Hg3ZrSe2Cl6 [P-3m1] by r2SCAN+rVV10 => electric field gradient Vzz at Zr 0.91 ×10²¹ V/m², quadrupole asymmetry parameter for zirconium 0.00, size of the Zr NMR quadrupolar coupling CQ 3.88 MHz, highest ν_NQR(Zr) 1.16 MHz, electric field gradient Vzz at Se -11.0 ×10²¹ V/m², quadrupole asymmetry parameter for selenium 0.00
HfZr₃CN₃ [Pm-3m] by DFT-r2SCAN => electric field gradient Vzz at Hf 0.00 ×10²¹ V/m², electric field gradient Vzz at Zr -8.67 ×10²¹ V/m², quadrupole asymmetry parameter for zirconium 0.00, size of the Zr NMR quadrupolar coupling CQ 36.9 MHz, highest ν_NQR(Zr) 11.1 MHz, electric field gradient Vzz at C 0.00 ×10²¹ V/m²
Na₃LaAc₂S₆ [C2/m] by r2SCAN+rVV10 => electric field gradient Vzz at La 4.83 ×10²¹ V/m², quadrupole asymmetry parameter for lanthanum 0.21, size of the La NMR quadrupolar coupling CQ 24.1 MHz, highest ν_NQR(La) 5.13 MHz, electric field gradient Vzz at Ac 11.4 ×10²¹ V/m², quadrupole asymmetry parameter for actinium 0.21
TaRu₃ [I4/mmm] by DFT-r2SCAN => electric field gradient Vzz at Ta -0.91 ×10²¹ V/m², quadrupole asymmetry parameter for tantalum 0.00, size of the Ta NMR quadrupolar coupling CQ 69.9 MHz, highest ν_NQR(Ta) 15.0 MHz
GdNiGa₄ [Cmcm] by DFT-r2SCAN => electric field gradient Vzz at Gd 8.60 ×10²¹ V/m², quadrupole asymmetry parameter for gadolinium 0.10, size of the Gd NMR quadrupolar coupling CQ 264 MHz, highest ν_NQR(Gd) 132 MHz, electric field gradient Vzz at Ni -1.66 ×10²¹ V/m², quadrupole asymmetry parameter for nickel 0.11
Zr6Ru5Cu [Immm] by DFT-r2SCAN => electric field gradient Vzz at Cu 0.94 ×10²¹ V/m², quadrupole asymmetry parameter for copper 0.06, size of the Cu NMR quadrupolar coupling CQ 5.00 MHz, highest ν_NQR(Cu) 2.50 MHz
LaNiAl [P21/c] by DFT-r2SCAN => electric field gradient Vzz at La 12.9 ×10²¹ V/m², quadrupole asymmetry parameter for lanthanum 0.22, size of the La NMR quadrupolar coupling CQ 64.1 MHz, highest ν_NQR(La) 13.7 MHz, electric field gradient Vzz at Ni 10.9 ×10²¹ V/m², quadrupole asymmetry parameter for nickel 0.13
BaCuBi2 [Cmcm] by r2SCAN+rVV10 => electric field gradient Vzz at Ba 1.39 ×10²¹ V/m², quadrupole asymmetry parameter for barium 0.46, size of the Ba NMR quadrupolar coupling CQ 7.95 MHz, highest ν_NQR(Ba) 4.11 MHz, electric field gradient Vzz at Cu 1.36 ×10²¹ V/m², quadrupole asymmetry parameter for copper 0.35
RbBiBeS₃ [P2₁/m] by r2SCAN+rVV10 => electric field gradient Vzz at Rb -3.60 ×10²¹ V/m², quadrupole asymmetry parameter for rubidium 0.56, size of the Rb NMR quadrupolar coupling CQ 11.6 MHz, highest ν_NQR(Rb) 6.10 MHz, electric field gradient Vzz at Bi -12.1 ×10²¹ V/m², quadrupole asymmetry parameter for bismuth 0.47
CaRh2GaSi [I4mm] by DFT-r2SCAN => electric field gradient Vzz at Ca -2.76 ×10²¹ V/m², quadrupole asymmetry parameter for calcium 0.00, size of the Ca NMR quadrupolar coupling CQ 2.73 MHz, highest ν_NQR(Ca) 0.584 MHz, electric field gradient Vzz at Rh 3.39 ×10²¹ V/m², quadrupole asymmetry parameter for rhodium 0.05
NbFeAl2 [P4/mmm] by DFT-r2SCAN => electric field gradient Vzz at Nb 3.28 ×10²¹ V/m², quadrupole asymmetry parameter for niobium 0.00, size of the Nb NMR quadrupolar coupling CQ 25.3 MHz, highest ν_NQR(Nb) 4.22 MHz, electric field gradient Vzz at Fe 3.77 ×10²¹ V/m², quadrupole asymmetry parameter for iron 0.00
MgInCrO4 [P4122] by r2SCAN+U => electric field gradient Vzz at Mg 0.13 ×10²¹ V/m², quadrupole asymmetry parameter for magnesium 0.10, size of the Mg NMR quadrupolar coupling CQ 0.624 MHz, highest ν_NQR(Mg) 0.187 MHz, electric field gradient Vzz at In -4.55 ×10²¹ V/m², quadrupole asymmetry parameter for indium 0.35